Computed values

We ran DFT (r2SCAN) on Rh(Cu) in CuCNS [P6_3mc, hexagonal] (5.56% Rh-doped) and found that its total spin moment per cell is 2 μ_B and its highest spin moment of any atom is 1.078 μ_B.

We ran SOGGA on Ge(Ga) (site 6 of 7) in Ga7AlP2As6 [R3m, rhombohedral] (1/21 substitution) (remark: doubtful) and found that its total spin moment per cell is 0.271 μ_B and its highest spin moment of any atom is 0.038 μ_B.

When a neutral Ra vacancy in Ra2MnF6 [P-3m1] (27-atom cell) is calculated with DFT (r2SCAN), the total spin moment per cell is 13 μ_B.

When In(Si) in orthorhombic BeSiN2 (1/8 substitution) is calculated with DFT (r2SCAN), the total spin moment per cell is 1 μ_B and the highest spin moment of any atom is 0.232 μ_B.

When neutral Cu(i) in RbKTeF6 [P3, trigonal] (calculated in a cell of 27 atoms) is calculated with DFT-PBEsol, the total spin moment per cell is 1 μ_B and the highest spin moment of any atom is 0.424 μ_B.

We ran PBE0 on As(Te) in Cs2Mn3Te4 [Ibam, orthorhombic] (1/16 substitution) (remark: not the ground state) and found that its total spin moment per cell is 59 μ_B and its highest spin moment of any atom is 4.517 μ_B.

We ran DFT (r2SCAN) on Er substituting for In in 3R-CuInO2 (1 in 7) and found that its total spin moment per cell is 3 μ_B and its highest spin moment of any atom is 2.939 μ_B.

We ran DFT (LDA) on Cr substituting for Fe in PdFeCl4 [I-4] (1 in 4) (remark: doubtful: the moment doesn't fit the electron count, so bands are partly filled on this k-mesh) and found that its total spin moment per cell is 14.63 μ_B and its highest spin moment of any atom is 3.446 μ_B.

We ran r2SCAN+D3(BJ)-ATM on neutral Cu(i) in K4CdBr6 [R-3c, rhombohedral] (calculated in a cell of 44 atoms) and found that its total spin moment per cell is 1 μ_B and its highest spin moment of any atom is 0.406 μ_B.

We ran AM05 on Hf(Y) in NaYPO4F [C2/m, monoclinic] (1/4 substitution) and found that its total spin moment per cell is 0.999 μ_B.

We ran WC on La substituting for Sr in NaSrRhF6 [P312] (16.7% La) and found that its total spin moment per cell is 1 μ_B and its highest spin moment of any atom is 0.124 μ_B.

We ran DFT-PBEsol on neutral Va(Te) in UOTe [P4/nmm, tetragonal] (calculated in a cell of 24 atoms) and found that its total spin moment per cell is 17.98 μ_B and its highest spin moment of any atom is 1.802 μ_B.

We ran TASK on neutral Tc(i) in KTcCl3 [Cc, monoclinic] (calculated in a cell of 40 atoms) and found that its total spin moment per cell is 1 μ_B and its highest spin moment of any atom is 1.192 μ_B.

When W(Cr) (site 1 of 2) in Cr3Mn3O8 [C2/m, monoclinic] (1/6 substitution) is calculated with DFT (LDA) (remark: not the ground state), the total spin moment per cell is 40.04 μ_B and the highest spin moment of any atom is 4.207 μ_B.

We ran LDA+U on Cd substituting for V in Zn3V2O8 [Cmce] (1 in 4) (remark: doubtful: the moment doesn't fit the electron count, so bands are partly filled on this k-mesh) and found that its total spin moment per cell is 2.5 μ_B and its highest spin moment of any atom is 0.705 μ_B.

When Ag substituting for Be in wurtzite BeO [P63mc] (1 in 18) is calculated with TM, the total spin moment per cell is 1 μ_B and the highest spin moment of any atom is 0.350 μ_B.

We ran DFT (r2SCAN) on P(S) in PbFCl-type LaSF (1/8 substitution) and found that its total spin moment per cell is 1 μ_B and its highest spin moment of any atom is 0.625 μ_B.

When neutral Va(N) (site 3 of 4) in KCN4HO5 [Cc, monoclinic] (calculated in a cell of 24 atoms) is calculated with DFT-PBEsol, the total spin moment per cell is 1 μ_B and the highest spin moment of any atom is 0.282 μ_B.

When neutral Va(Al) in a sheet of CoAlCl6 (calculated in a cell of 32 atoms) is calculated with DFT (r2SCAN) (remark: doubtful: the run may have ended in a false, metastable or unconverged electronic or spin state), the total spin moment per cell is 7 μ_B and the highest spin moment of any atom is 2.897 μ_B.

When Co substituting for Cd in chalcopyrite CdGeP2 [I-42d] (1 in 10) is calculated with r2SCAN+rVV10, the total spin moment per cell is 3 μ_B and the highest spin moment of any atom is 2.146 μ_B.

When Cd(Mo) in wolframite-type MgMoO4 (1/4 substitution) is calculated with DFT (LDA), the total spin moment per cell is 3.999 μ_B and the highest spin moment of any atom is 0.686 μ_B.

We ran DFT (r2SCAN) on N(O) (site 1 of 3) in Cs2CO3 [P2_1/c, monoclinic] (1/12 substitution) and found that its total spin moment per cell is 1 μ_B and its highest spin moment of any atom is 0.392 μ_B.

When C(O) (site 1 of 2) in orthorhombic SrZrO3 [Pnma, orthorhombic] (1/24 substitution) is calculated with GAM, the total spin moment per cell is 2.001 μ_B and the highest spin moment of any atom is 0.785 μ_B.

When V substituting for Mn (next to 4 Co and 4 Mn) in Mn2CoAl [F-43m] (1 in 16) is calculated with DFT (r2SCAN) (remark: doubtful), the total spin moment per cell is 62 μ_B and the highest spin moment of any atom is 3.768 μ_B.

We ran MGGAC on Ta(Sc) in delafossite ScCuO2 [R-3m, rhombohedral] (1/7 substitution) (remark: doubtful: the moment doesn't fit the electron count, so bands are partly filled on this k-mesh) and found that its total spin moment per cell is 0.978 μ_B and its highest spin moment of any atom is 0.699 μ_B.

When Ir substituting for Te (6-fold site) in Te4O9 [R-3] (1 in 16) is calculated with DFT (r2SCAN), the total spin moment per cell is 3 μ_B and the highest spin moment of any atom is 1.214 μ_B.

We ran r2SCAN+D3(BJ)-ATM on neutral Va(In) (next to 1 Ga and 3 S) in InGaSSe [R3m, rhombohedral] (calculated in a cell of 32 atoms) and found that its total spin moment per cell is 0.989 μ_B and its highest spin moment of any atom is 0.138 μ_B.

When Co(Zr) in ZrS3 [P2_1/m, monoclinic] (1/8 substitution) is calculated with DFT (LDA) (remark: doubtful: the moment doesn't fit the electron count, so bands are partly filled on this k-mesh), the total spin moment per cell is 0.886 μ_B and the highest spin moment of any atom is 0.558 μ_B.

We ran r2SCANh on C(N) (site 2 of 4) in TaNb4V2N7 [P-6m2, hexagonal] (3.57% C-doped) (remark: doubtful) and found that its total spin moment per cell is 0.500 μ_B and its highest spin moment of any atom is 0.053 μ_B.

When S substituting for P (site 2 of 5) in In6AlP5Sb2 [R3m] (20% S) is calculated with DFT (r2SCAN) (remark: doubtful), the total spin moment per cell is 0.129 μ_B and the highest spin moment of any atom is 0.048 μ_B.

When neutral Va(Ta) in TaSe2H [R3m, rhombohedral] (calculated in a cell of 28 atoms) is calculated with HLE17 (remark: doubtful), the total spin moment per cell is 0.021 μ_B and the highest spin moment of any atom is 0.003 μ_B.

When neutral Va(O) (site 2 of 7) in CaCrP2O7 [P-1, triclinic] (calculated in a cell of 44 atoms) is calculated with DFT (LDA) (remark: not the ground state), the total spin moment per cell is 16 μ_B and the highest spin moment of any atom is 3.982 μ_B.